compound; symmetry; case; method; band gap by G0W0 from r2SCAN+U [eV]; least direct gap within one spin by G0W0 from r2SCAN+U [eV]; splitting of the conduction edge between the spins by G0W0 from r2SCAN+U [eV]; splitting of the valence edge between the spins by G0W0 from r2SCAN+U [eV]
Li2FeVO4; I-4m2, #119; start: r²SCAN+U; G0W0@r2SCAN+U; 1.55; 1.62; 0.00; 0.00
Mn4VO5; I4/m, #87; start: r²SCAN+U; G0W0@r2SCAN+U; 1.59; 1.78; 0.00; 0.00